DFT results

crystal & space group & system & method & remark & result \\
\hline
low-density a-InGaZnO4 (ρ = 5.53 g/cm³) & - & nearest metal to an H on metal at an O vacancy holding one H (charge +1) & LAK ΔSCF on r2SCAN geometries & not checked against measurements; a learned potential made the glass; without the cell's charged background, about 0.2 eV higher per unit of positive charge; some sites include a lasting rearrangement of the glass & lowest shift in Zn 2p core-electron binding energy (ΔCEBE) among 4 zinc sites, measured from the zinc mean in the defect-free film 0.44 eV; highest Zn 2p core-level shift among 4 Zn sites, relative to the mean Zn 2p binding energy of the defect-free film 0.81 eV \\
amorphous indium zinc oxide with an atomic In:Zn ratio of 1:3 & - & Zn atom (neighbours O at 1.97, 1.97 and 2.07 Å; H at 1.61 Å; nearest metal Zn at 2.63 Å; 1.61 Å from the defect) at interstitial H (charge -1; as H on metal; nearest metals Zn at 1.6 Å, Zn at 1.7 Å, In at 2.7 Å, Zn at 2.7 Å and In at 2.8 Å) & HSE06 ΔSCF on r2SCAN geometries & not checked against measurements; a learned potential made the glass; usually not the lowest form at this charge; without the cell's charged background, about 0.2 eV higher per unit of positive charge & core-electron binding energy shift ΔCEBE of Zn 2p from the Zn mean in the defect-free film 0.33 eV \\
wurtzite ZnO & P6_3mc & Sb_Zn, charge +1, atom: Zn with 4 O at 1.95 to 2.08 Å, 3.5 Å from the defect & PBEsol ΔSCF on r2SCAN geometries & such values missed their lab check, which had only other elements & Zn 2p XPS chemical shift relative to the defect-free host 0.64 eV \\
amorphous In-Ga-Zn oxide (In:Ga:Zn = 1:3:6) & - & Zn atom (with a share of the trapped electrons; neighbours O at 1.90, 1.95 and 2.03 Å; nearest metal Zn at 2.58 Å; 2.61 Å from the defect) at an O vacancy holding one H (charge -1; as H on metal; the missing O was bonded to 2 Ga and 2 Zn; nearest metals Ga at 1.8 Å, Ga at 2.2 Å, Zn at 2.4 Å, Zn at 2.6 Å and Zn at 2.9 Å) & HSE06 ΔSCF on r2SCAN geometries & not checked against measurements; a learned potential made the glass; metals trap two of the electrons, and in HSE06 such forms are almost never as stable as charge +1; without the cell's charged background, about 0.2 eV higher per unit of positive charge & core-electron binding energy shift ΔCEBE of Zn 2p from the Zn mean in the defect-free film -0.17 eV \\
amorphous mixed oxide of indium, gallium and zinc in the atomic proportions 3:1:2 & - & Zn atom (neighbours O at 1.90, 1.99 and 2.09 Å; H at 1.65 Å; nearest metal Zn at 2.77 Å; 1.65 Å from the defect) at an O vacancy holding one H (charge +1; as H on metal; the missing O was bonded to 1 In, 1 Ga and 2 Zn; nearest metals Zn at 2.0 Å, Zn at 2.0 Å, In at 2.5 Å, Ga at 2.9 Å and Ga at 3.2 Å) & r2SCAN ΔSCF & not checked against measurements; a learned potential made the glass; without the cell's charged background, about 0.2 eV higher per unit of positive charge & core-electron binding energy shift ΔCEBE of Zn 2p from the Zn mean in the defect-free film 0.22 eV \\
amorphous gallium zinc oxide with an atomic Ga:Zn ratio of 1:5 & - & Zn atom (neighbours O at 1.91, 1.91 and 1.95 Å; nearest metal Zn at 2.82 Å; 2.28 Å from the defect) at an O vacancy (charge +2; the missing O was bonded to 1 Ga and 2 Zn; nearest metals Zn at 2.3 Å, Zn at 2.6 Å, Zn at 2.7 Å, Zn at 2.7 Å and Ga at 3.1 Å) & HSE06 ΔSCF on r2SCAN geometries & not checked against measurements; a learned potential made the glass; includes a lasting rearrangement of the glass; without the cell's charged background, about 0.2 eV higher per unit of positive charge & core-electron binding energy shift ΔCEBE of Zn 2p from the Zn mean in the defect-free film 0.53 eV \\
amorphous mixed oxide of indium, gallium and zinc in the atomic proportions 2:1:3 & - & Zn atom (neighbours O at 1.90, 1.98 and 1.98 Å; H at 1.76 Å; nearest metal Zn at 2.99 Å; 1.76 Å from the defect) at an O vacancy holding one H (charge -1; as H on metal; the missing O was bonded to 2 In and 2 Zn; nearest metals Zn at 1.9 Å, In at 1.9 Å, Zn at 2.3 Å, In at 2.6 Å and Zn at 3.7 Å) & r2SCAN ΔSCF & not checked against measurements; a learned potential made the glass; it may ionize in a larger cell; metals trap two of the electrons, and in HSE06 such forms are almost never as stable as charge +1; without the cell's charged background, about 0.2 eV higher per unit of positive charge & core-electron binding energy shift ΔCEBE of Zn 2p from the Zn mean in the defect-free film 0.50 eV \\
amorphous mixed oxide of indium, gallium and zinc in the atomic proportions 5:1:6 & - & Zn atom (with a share of the trapped electrons; neighbours O at 1.93, 2.03 and 2.08 Å; nearest metal In at 2.59 Å; 4.19 Å from the defect) at interstitial H (charge -1; as a hydroxyl; nearest metals In at 2.6 Å, Zn at 2.6 Å, In at 2.7 Å, Zn at 2.7 Å and In at 2.8 Å) & LAK ΔSCF on r2SCAN geometries & not checked against measurements; a learned potential made the glass; the structure isn't a minimum in HSE06; it may ionize in a larger cell; metals trap two of the electrons, and in HSE06 such forms are almost never as stable as charge +1; without the cell's charged background, about 0.2 eV higher per unit of positive charge & core-electron binding energy shift ΔCEBE of Zn 2p from the Zn mean in the defect-free film 0.06 eV \\
amorphous In-Ga-Zn oxide (In:Ga:Zn = 4:1:1) & - & Zn atom (with a share of the trapped electrons; neighbours O at 1.97, 1.98 and 2.47 Å; nearest metal In at 2.53 Å; 2.32 Å from the defect) at interstitial H (charge -1; as a hydroxyl; nearest metals Zn at 2.3 Å, In at 2.5 Å, In at 2.6 Å, In at 2.6 Å and In at 2.8 Å) & r2SCAN ΔSCF & not checked against measurements; a learned potential made the glass; it may ionize in a larger cell; metals trap two of the electrons, and in HSE06 such forms are almost never as stable as charge +1; without the cell's charged background, about 0.2 eV higher per unit of positive charge & core-electron binding energy shift ΔCEBE of Zn 2p from the Zn mean in the defect-free film 0.01 eV \\
amorphous mixed oxide of indium, gallium and zinc in the atomic proportions 1:1:2 & - & Zn atom (neighbours O at 1.91, 1.94 and 2.04 Å; H at 1.68 Å; nearest metal Zn at 2.72 Å; 1.68 Å from the defect) at an O vacancy holding one H (charge +1; as H on metal; the missing O was bonded to 1 In, 1 Ga and 2 Zn; nearest metals Zn at 2.0 Å, Zn at 2.0 Å, In at 2.2 Å, Ga at 2.5 Å and Zn at 3.4 Å) & HSE06 ΔSCF on r2SCAN geometries & not checked against measurements; a learned potential made the glass; without the cell's charged background, about 0.2 eV higher per unit of positive charge & core-electron binding energy shift ΔCEBE of Zn 2p from the Zn mean in the defect-free film 0.45 eV \\
amorphous mixed oxide of indium, gallium and zinc in the atomic proportions 1:1:4 & - & Zn atom (neighbours O at 1.94, 1.95, 1.96 and 2.01 Å; nearest metal Zn at 2.95 Å), quenched, defect-free, sample ID 2 & LAK ΔSCF on r2SCAN geometries & not checked against measurements; a learned potential made the glass & core-electron binding energy shift ΔCEBE of Zn 2p from the Zn mean in the defect-free film -0.18 eV \\
amorphous In-Ga-Zn oxide (In:Ga:Zn = 2:1:2) & - & Zn atom (with a share of the trapped electrons; neighbours O at 1.94, 1.99 and 2.03 Å; nearest metal In at 2.56 Å; 1.8 Å from the defect) at an O vacancy (charge 0; the missing O was bonded to 2 In and 2 Zn; nearest metals Zn at 1.8 Å, In at 1.9 Å, Zn at 2.2 Å, In at 2.5 Å and In at 2.9 Å) & HSE06 ΔSCF on r2SCAN geometries & not checked against measurements; a learned potential made the glass; it may ionize in a larger cell & core-electron binding energy shift ΔCEBE of Zn 2p from the Zn mean in the defect-free film -0.29 eV \\
amorphous mixed oxide of indium, gallium and zinc in the atomic proportions 2:1:1 & - & Zn atom (neighbours O at 1.91, 1.91 and 1.98 Å; H at 1.74 Å; nearest metal Zn at 3.03 Å; 1.74 Å from the defect) at an O vacancy holding one H (charge +1; as H on metal; the missing O was bonded to 3 In and 1 Zn; nearest metals Zn at 1.9 Å, In at 2.1 Å, In at 2.5 Å, In at 2.6 Å and Zn at 3.5 Å) & LAK ΔSCF on r2SCAN geometries & not checked against measurements; a learned potential made the glass; without the cell's charged background, about 0.2 eV higher per unit of positive charge & core-electron binding energy shift ΔCEBE of Zn 2p from the Zn mean in the defect-free film 0.26 eV \\
amorphous gallium zinc oxide with an atomic Ga:Zn ratio of 2:1 & - & Zn atom (neighbours O at 1.92, 1.98 and 2.08 Å; H at 1.75 Å; nearest metal Zn at 2.95 Å; 1.75 Å from the defect) at an O vacancy holding one H (charge -1; as H on metal; the missing O was bonded to 2 Ga and 2 Zn; nearest metals Ga at 1.1 Å, Ga at 1.7 Å, Zn at 2.5 Å, Ga at 3.2 Å and Zn at 3.4 Å) & r2SCAN ΔSCF & not checked against measurements; a learned potential made the glass; metals trap two of the electrons, and in HSE06 such forms are almost never as stable as charge +1; includes a lasting rearrangement of the glass; without the cell's charged background, about 0.2 eV higher per unit of positive charge & core-electron binding energy shift ΔCEBE of Zn 2p from the Zn mean in the defect-free film 0.05 eV \\
bilayer of a-SiO2 on top of a-InGaZnO4 & - & Zn atom (bonded to 4 O at 1.95 to 2.09 Å; 6.3 Å into the amorphous InGaZnO4 from the interface) in a stack & PBEsol ΔSCF on HSE06 geometries & atoms' shifts narrowly missed their lab check; one small model of the interface & ΔEB(Zn 2p) referenced to the average line position inside the a-InGaZnO4 layer 0.17 eV; Zn 2p binding-energy shift in the initial-state approximation, referenced to the mean line inside the amorphous InGaZnO4 layer 0.12 eV; final-state part of the Zn 2p CLS (vs. a-InGaZnO4 interior mean) 0.05 eV \\